Compound & Symmetry & Case & Functional & Remark & Result \\
\hline
transition state for conversion of SiHCl(OCH3)2 and CH3OH into SiH(OCH3)3 and HCl by homogeneous vapor-phase protonolysis & - & S = 0 pathway & ωB97X-D3(BJ) & - & H-Cl distance (forming bond) 1.90 Å; H-Cl Mayer bond order (forming bond) 0.24 \\
SiCl3F/CoSi2(110) with mixed Co/Si termination & - & - & optB88-vdW//rev-vdW-DF2 & the same calculation in rev-vdW-DF2 missed its lab check & adsorption energy (negative if bound) -0.51 eV; formation energy (against HF(g), SiH4(g), HCl(g) and H2(g)) -4.28 eV \\
monoclinic zirconium oxide & P21/c & Sc_Zr–C_O complex, charge 0, spin 1/2, on the O site with 3 Zr at a mean 2.09 Å, about C1 symmetry, nucleus: O with 3 Zr at 2.15 to 2.25 Å and 1 Sc at 2.21 Å, 2.66 Å from the atom with the most spin & r2SCAN on HSE06 geometries & this charge is never the stable one & quadrupole coupling eQVzz/h of ¹⁷O 0.78 MHz; net spin on the atom (in its Voronoi cell) 0.043 electrons \\
alpha-aluminium oxide & - & Os_Al, charge +1, spin 1, about C1 symmetry, nucleus: Os with 6 O at 1.94 to 2.02 Å, part of the defect and with the most spin & hybrid DFT (HSE06) & transition-metal guests' couplings missed their lab check; not fully relaxed; much of the isotropic part may be the PAW potential's error; the PAW potential made test molecules' isotropic parts too large; the orbital term is left out, and may be large; the isotropic part lacks core polarization; in a test radical the isotropic part was over 25% off the all-electron value & principal ¹⁸⁹Os hyperfine value (smallest in size) -243 MHz; principal ¹⁸⁹Os hyperfine value (middle in size) -364 MHz; principal ¹⁸⁹Os hyperfine value (largest in size) -393 MHz \\
bixbyite indium sesquioxide & Ia-3 & Ti_In–N_O complex, charge +2, C1 symmetry, local vibrational mode: the 2nd highest of 2 & DFT (r2SCAN) & its lab check passed, but had no case like this; may lie within the host's longitudinal optical band & isotope shift of the harmonic wavenumber (¹⁵N in place of ¹⁴N at the defect's N) -9.7 cm-1 \\
am-Ga2O3 & - & O atom (bonded to 4 Ga; 2.88 Å from the defect) at interstitial H (charge -1; as a hydroxyl; nearest metals Ga at 2.5 Å, Ga at 2.5 Å, Ga at 2.7 Å, Ga at 2.9 Å and Ga at 3.1 Å) & LAK on r2SCAN geometries & such values missed their lab check; a learned potential made the glass; metals trap two of the electrons & quadrupole coupling C_Q of ¹⁷O -1.27 MHz \\
GaN (gallium(III) nitride) & - & In_Ga–Fe_Ga complex, charge +1, spin 2, about Cs symmetry, nucleus: Ga with 4 N at 1.93 to 1.96 Å, 3.22 Å from the atom with the most spin, mean of 2 alike & hybrid DFT (HSE06) & - & quadrupole coupling eQVzz/h of ⁶⁹Ga 9.23 MHz; field-gradient asymmetry η 0.40; net spin on the atom (in its Voronoi cell) 0.012 electrons; net s spin on the atom (in its PAW sphere) 0.003 electrons; net p spin on the atom (in its PAW sphere) 0.007 electrons; net d spin on the atom (in its PAW sphere) 0.003 electrons \\
nickel at the symmetric [-111] tilt boundary Σ7 (321) of bcc molybdenum & - & substituted for Mo, areal solute concentration 2.69 atoms/nm² & DFT (r2SCAN) & - & shortest Ni-Mo distance 2.43 Å; Bader charge of the Ni solute -0.67 e; expansion normal to the boundary, relative to the clean one -0.21 Å \\
indium zinc oxide (amorphous, 5 In per 1 Zn) & - & O atom (bonded to 2 In and 1 Zn; to 2 In and 2 Zn without the defect; 2.58 Å from the defect) at an O vacancy with one H 2.1 Å away (charge -1; as H on metal; the missing O was bonded to 3 In; the metals nearest to the vacant site are In at 1.7 Å, In at 1.8 Å, In at 2.2 Å, In at 3.6 Å and In at 3.9 Å) & HSE06 on r2SCAN geometries & such values missed their lab check; a learned potential made the glass; the structure isn't a minimum in HSE06; metals trap two of the electrons, and in HSE06 such forms are almost never as stable as charge +1 & quadrupole coupling C_Q of ¹⁷O 5.48 MHz \\
clean hexagonal La2O3(0001) surface & - & reaction La* + 3 HCl(g) + 2 CO(g) → La vacancy holding 3 H + LaCl3(CO)2(g) at a top La atom (originally bonded to 6 O), in-plane supercell area: 1.20 nm2 & rev-vdW-DF2//r2SCAN+rVV10 & not checked against measurements; the last uptake includes an O atom's return to its site & overall reaction energy per atom removed -1.76 eV \\
bare anatase TiO2(101) & - & reaction Ti(tfac)4* + 4 H* (on O) → Ti vacancy holding 4 H + Ti(tfac)4(g) (tfac = trifluoroacetylacetonate) at a top Ti atom (originally bonded to 5 O), 1.55 nm² cell & r2SCAN+rVV10 & not checked against measurements; a state may be metastable; crowded by its periodic images & desorption energy of the etch product 3.41 eV \\
a-Si2N2O with NH2, OH and NH at 1.7, 3.4 and 3.4 per nm² respectively, after adsorption of 5.1 HF per nm² & - & in-plane supercell area: 1.18 nm2 & RPBE//r2SCAN+rVV10 & a rebuilt layer, which a real surface needn't reach; one patch of a glass that a learned potential made; the starting surface has a lower form & shift of the vacuum level from the unmodified surface (against the potential deep in the slab) 0.09 eV \\
aqueous cleavage of the Si-P bond of SiH2(OH)-PH2 (a cluster model of phosphorus-doped silicon) by HF with H3O⁺ & - & associative mechanism, 3 additional explicit waters, preformed etchant complex at 1 mol/L & ωB97M-V/SMD//B3LYP-D4 & this method missed its lab check; no saddle was found, so a constrained structure stands in for it & electronic energy of the third transition state relative to the separated reactants (Si-O forms) -47.0 kJ/mol \\
solid C2F6Te2 (SMILES FC(F)(F)[Te][Te]C(F)(F)F) & - & molecular crystal, space group P21/c, 4 formula units per primitive cell & r2SCAN+rVV10//rev-vdW-DF2 & the same calculation in rev-vdW-DF2 missed its lab check on differences between like compounds & static sublimation energy (no vibrations) 76.6 kJ/mol; sublimation enthalpy at 298 K 72.1 kJ/mol \\
Si dangling bond (three O back bonds) near the interface of SiO2 with the polar faces of 4H-SiC & - & 4.6 Å into the amorphous SiO2 from interface 1, the Si face, (0001), of 4H-SiC against SiO2, total charge 0, reaction: Si• + H2S → Si-SH + H & DFT (r2SCAN) & one path at one site in one model; not checked against measurements & forward barrier 0.29 eV; reverse barrier 0.05 eV; reaction energy (final less initial state) 0.24 eV \\
uncoated RuO2(110) substrate & - & ordered monolayer of the carboxylic acid C13H26O2 (R-COOH → RCOO* + H*, R = dodecyl, H* on a surface anion), coverage 5.1 molecules nm⁻², 2 per surface cell & BEEF-vdW on rev-vdW-DF2 geometries & not checked against measurements; r2SCAN+rVV10's magnetism here may be an artefact; not every molecule is bonded to the surface; protons moved, so the layer isn't quite the equation's product; without spin, though the layer may be magnetic & reaction energy per molecule (from the uncoated surface and the gas, negative if favourable) -2.23 eV \\